Calculated properties

Cr$_{11}$Au$_3$O$_{18}$ [P-1] was studied in r2SCAN+U, where its enthalpy of formation equals -1.97 eV atom⁻¹.